Simulation summary

r2SCAN gives a vacancy–C defect pair (V_O–C_Si) in alpha-quartz silicon(IV) oxide (spin magnetic moments of 1 and 0 μB in charge states +1 and 0, respectively, metastable in charge state +1) (remark: one charge is never the lowest (negative U); one vibration describes it poorly; from an extrapolated curve; such values missed their lab check) a Huang Rhys factor (charge +1, from the geometry of charge 0) of 130.

DD-PBE0 on HSE06 geometries predicts that Zr on Hf's site in HfO2 in Pca21 (charge -1, spin 1/2, about C1 symmetry, nucleus: O with 2 Hf at 2.02 to 2.07 Å and 1 Zr at 2.16 Å, 2.16 Å from the atom with the most spin) (remark: the electron may be partly the host's own) has an isotropic ¹⁷O hyperfine coupling a of 3.86 MHz, an axial ¹⁷O hyperfine coupling b (A∥ = a + 2b) of -1.80 MHz, a quadrupole coupling eQVzz/h of ¹⁷O of 1.39 MHz and a net spin on the atom (in its Voronoi cell) of 0.037 electrons.